{"compound": "InSbSe", "space_group": "Cm, #8", "method": "r²SCAN+rVV10 and r²SCAN", "remark": "signs depend on the cell's orientation", "piezoelectric strain coefficient (d11) [pC/N]": -1.3, "piezoelectric strain coefficient (d12) [pC/N]": 3.0, "piezoelectric strain coefficient (d13) [pC/N]": -1.6, "piezoelectric strain coefficient (d15) [pC/N]": -15.6, "piezoelectric strain coefficient (d24) [pC/N]": -20.4, "piezoelectric strain coefficient (d26) [pC/N]": 1.5}
{"compound": "SnSiP3", "space_group": "Pnma", "system": "electrons", "method": "HSE06+SOC", "Seebeck coefficient at 300 K (doping 1e+18 per cm³) [μV/K]": 0, "Seebeck coefficient at 300 K (doping 1e+19 per cm³) [μV/K]": 0, "Seebeck coefficient at 300 K (doping 1e+20 per cm³) [μV/K]": 1, "Seebeck coefficient at 300 K (doping 1e+21 per cm³) [μV/K]": 1}